DFT results

We ran DFT (r2SCAN) on Ti8ON3 (space group C2/m, No. 12) (remark: the crystal is unstable) and found that its energy released on reaction with solid Cu is 0.42 eV per Cu atom.
We ran DFT (r2SCAN) on ScTaN2 (space group P63/mmc) and found that its energy released on reaction with solid Cu is 0.00 eV per Cu atom and its first-step mass gain due to Cu uptake is 0.0 %.